First-principles data

Ag2BiCaSb (P4/nmm) by r²SCAN+rVV10 -> real part of the dielectric constant at a wavelength of 633 nm 11, dielectric loss factor ε″ at 633 nm wavelength 17
Ir4LiSi3Th2 (P-4m2) by r2SCAN meta-GGA -> N(E_F) 0.55 per eV per atom
Fe3Pd2Rh3 (Immm) by r2SCAN meta-GGA -> number of electrons in occupied 3d states per Fe atom 6.4, occupied Fe 3d band centre relative to E_F -4.05 eV, number of electrons in occupied 4d states per Rh atom 8.4, occupied Rh 4d band centre relative to E_F -3.00 eV, number of electrons in occupied 4d states per Pd atom 9.3, occupied Pd 4d band centre relative to E_F -3.20 eV
As3P (Pmm2) by r2SCAN meta-GGA -> mean atomic volume 20.9 Å3/atom
HoPrS3 (Cmcm) by r2SCAN meta-GGA -> energy separation between the two highest valence bands 0.26 eV
La4N2PSb2 (C2/m), 121Sb Mössbauer effect by r²SCAN+rVV10 -> Sb isomer shift relative to InSb -0.18 mm/s, signed quadrupole coupling constant (QCC) of Sb -12.75 mm/s, V_zz(Sb) 29.1 ×10²¹ V/m², asymmetry parameter of the electric field gradient at Sb 0.92
ordered InSn0.5Ge0.5Br3 (P4mm) by r2SCAN meta-GGA -> E_g (r2SCAN, no SOC) 0.73 eV
HgMg6Pb2 (P-62m) by r2SCAN meta-GGA -> absorptive part of the interband relative permittivity at 3 eV 17, absorptive part of the interband relative permittivity at 5 eV 2.5
CuO4Se (C2/c) by r²SCAN+U -> E_form -0.79 eV/atom; vs observed: CuO4Se (phase not stated): formation enthalpy = -114.36 kcal/mol (298 K)
Ba2ZrW2N6 (R-3m) by r2SCAN meta-GGA -> D_calc 6.87 g/cm^3
BrClH2Rb4 (P2/m) by r²SCAN+rVV10 -> distance to the convex hull 20 meV atom⁻¹, cohesive energy E_c 2.53 eV/atom, D_calc 2.97 g/cm^3
CsLaMnS3 (Cmcm) by r2SCAN meta-GGA -> AFM ordering temperature (T_N) 35 K, mean-field transition temperature T_MF 175 K, Curie–Weiss θ -236 K, spin wave (SW) bandwidth W_SW 22 meV, max. magnon speed 14 km s⁻¹, lowest magnon velocity 0.80 km s⁻¹
Ba3F2Mn2O14V4 (C2/m) by r²SCAN+U -> C44 24.5 GPa, C55 39.6 GPa, C66 30.3 GPa, C15 -9.1 GPa, C25 -15.3 GPa, C35 -2.2 GPa
CuSe7SnY3 (P6_3), 119Sn Mössbauer effect by r2SCAN meta-GGA -> isomer shift (IS) at the Sn site relative to CaSnO3 or SnO2 1.65 mm/s, electric quadrupole splitting at the tin nucleus 0.17 mm/s, V_zz(Sn) -2.08 ×10²¹ V/m², asymmetry parameter of the electric field gradient at Sn 0.00
Pb4Te2SeS (P2/m) by r²SCAN+rVV10 shifted to the HSE06 gap -> index of refraction at 589 nm for light polarized perpendicular to the ab-plane 6.19, refractive index at 589 nm for light polarized along b 6.50, a-axis refractive index at 589 nm 6.50
B4FeNb (Pbam) by r2SCAN meta-GGA -> E_form -0.38 eV/atom
Rh3Ti5 (Im-3m) by r2SCAN meta-GGA -> lightness in the CIE L*a*b* color space 83, CIELAB a* (+ red, − green) 0.00, color parameter b* 16, CIELAB chroma 16
BaAg2Hg2O4 (P4/nbm) by r2SCAN meta-GGA -> V_zz(Ag) -23.0 ×10²¹ V/m², asymmetry parameter of the electric field gradient at Ag 0.22, V_zz(Ba) 3.67 ×10²¹ V/m², asymmetry parameter of the electric field gradient at Ba 0.00, absolute value of eQV_zz/h at the barium nucleus 21.0 MHz, highest Ba NQR frequency 10.5 MHz
Ca2InAlSe5 (Cmc21) by r²SCAN+rVV10 -> m_e*[001] 0.52 mₑ, electron effective mass m_e* along the a direction 0.68 mₑ, effective electron mass in the b direction 0.85 mₑ
C10H8MnN6O4S2 (P-1) by r²SCAN+rVV10 -> in-plane conduction-band effective mass 2.7 mₑ, m_e* (DOS) 3.5 mₑ, conduction-band effective DOS at room temperature 1.7e+20 cm⁻³, energy separation to the next conduction band of the same spin 0.12 eV, m_h 20 mₑ, effective mass of holes within the layers 17 mₑ
Hf8Rh3Ag (P4/mmm) by r2SCAN meta-GGA -> shortest Hf–Rh distance 2.82 Å, shortest Hf–Ag distance 3.00 Å
FeGeOS (P2_12_12_1) by r2SCAN meta-GGA -> V_zz(O) -9.18 ×10²¹ V/m², asymmetry parameter of the electric field gradient at O 0.80, absolute value of eQV_zz/h at the oxygen nucleus 5.68 MHz, highest O NQR frequency 1.55 MHz, V_zz(S) 7.01 ×10²¹ V/m², asymmetry parameter of the electric field gradient at S 0.34
CaLa2RuO6 (P21/c) by r2SCAN meta-GGA -> number of electrons in occupied 2p states per O atom 4.9, occupied O 2p band center relative to the valence band maximum -3.83 eV
Br6InLi2Tl3 (C2/m) by r²SCAN+rVV10 shifted to the HSE06 gap -> calculated energy difference ΔE (absorption onset minus band gap) 0.20 eV, optical absorption edge at 10 μm⁻¹ (direct transitions only) 3.20 eV, 589 nm absorption coefficient due to k-conserving transitions 0.00 per μm, ideal PCE at 0.5 μm absorber thickness (direct transitions only) 11.4 %